First-principles data

the gas-phase dissociative electron attachment e⁻ + WSF3 → WF3⁻ + S was studied in CCSD(T)//ωB97X-D3(BJ) (remark: not checked against measurements; some of this molecule's thresholds have a large triples correction), where its thermodynamic threshold energy at 0 K equals 3.60 eV.
Within r²SCAN-D4//ωB97X-D3(BJ), the reaction SiHFClI(g) + e⁻ → SiHClI⁺(g) + F⁻(g) + e⁻ (remark: not checked against measurements) is found to have a thermodynamic threshold energy at 0 K of 10.70 eV.
Within PBE0-D3(BJ)//ωB97X-D3(BJ), the gas-phase dissociative ionization e⁻ + Ru(acac)(CO)2 → Ru(CO)2 + acac⁺ (rearranged) + 2 e⁻ (acac: acetylacetonato) (remark: not checked against measurements) is found to have a thermodynamic threshold energy at 0 K of 12.72 eV.
the reaction SiI3(g) + e⁻ → SiI2⁺(g) + I⁻(g) + e⁻ was studied in ωB97M-V//ωB97X-D3(BJ) (remark: not checked against measurements), where its thermodynamic threshold energy at 0 K equals 7.22 eV.
the dissociation of an isolated CF2I molecule into CFI and F⁻ upon capture of a free electron was studied in ωB97M-V//ωB97X-D3(BJ) (remark: not checked against measurements), where its thermodynamic threshold energy at 0 K equals 0.81 eV.
Within B2GP-PLYP-D3(BJ)//ωB97X-D3(BJ), the gas-phase dissociative electron attachment e⁻ + GaMe2(SMe) → GaMe(SMe)⁻ + CH3 (remark: not checked against measurements) is found to have a thermodynamic threshold energy at 0 K of 1.55 eV.
Within PBE0-D3(BJ)//ωB97X-D3(BJ), the gas-phase dissociative electron attachment e⁻ + RuCpMe(CO) → RuCp(CO) + CH3⁻ (remark: not checked against measurements) is found to have a thermodynamic threshold energy at 0 K of 2.52 eV.
the gas-phase dissociative ionization e⁻ + AlCl(NH3) → Al(NH3)⁺ + Cl + 2 e⁻ was studied in r²SCAN-D4//ωB97X-D3(BJ) (remark: not checked against measurements), where its thermodynamic threshold energy at 0 K equals 10.22 eV.
the gas-phase dissociative ionization e⁻ + InHCl2 → InCl2⁺ + H + 2 e⁻ was studied in r²SCAN-D4//ωB97X-D3(BJ) (remark: not checked against measurements), where its thermodynamic threshold energy at 0 K equals 10.97 eV.
the NH2⁻ + AlCl fragmentation channel in DEA to gaseous AlCl(NH2) was studied in r²SCAN-D4//ωB97X-D3(BJ) (remark: not checked against measurements), where its thermodynamic threshold energy at 0 K equals 2.12 eV.
Within ωB97M-V//ωB97X-D3(BJ), dissociative electron ionisation of an isolated FeBr(CO) molecule into FeBr⁺, neutral CO and 2 outgoing electrons (remark: not checked against measurements) is found to have a thermodynamic threshold energy at 0 K of 9.31 eV.
Within r²SCAN-D4//ωB97X-D3(BJ), the gas-phase dissociative ionization e⁻ + ZnEt(NHtBu) → Zn(NHtBu)⁺ + C2H5 + 2 e⁻ (remark: not checked against measurements) is found to have a thermodynamic threshold energy at 0 K of 10.12 eV.